trigonal RhNi2Te6 (11-20) surface in P-31m, 10.1 Å slab; HSE06; calculated electronic band gap 0.00 eV
pilsenite (Bi4Te3) in R-3m, (11-20) surface, 11.2 Å film; LDA; calculated electronic band gap 0.00 eV
MgRh2Si in Fm-3m; r²SCAN+D3(BJ); calculated electronic band gap 0.00 eV
orthorhombic Hg2ZnS3 (010) surface in Cmc21, 7.0 Å slab; WC; calculated electronic band gap 1.14 eV
tetragonal CaZrV2O8 (100) surface in I-4m2, 3.5 Å slab; HSE06; calculated electronic band gap 4.43 eV
Nb3TeI7 in P3m1, sheet, 1 layer; rev-vdW-DF2; calculated electronic band gap 0.64 eV
Ca6GaAl, film with its surfaces parallel to the (100) planes, film thickness ca. 13 Å, Miller indices {110} in the underlying tetragonal lattice, In substitution at the outermost Al positions; HISS+SOC; calculated electronic band gap 0.00 eV
Ruddlesden-Popper Rb3Cd2Cl7 (100) surface, 7.8 Å slab; vdW-DF3-opt1; calculated electronic band gap 2.50 eV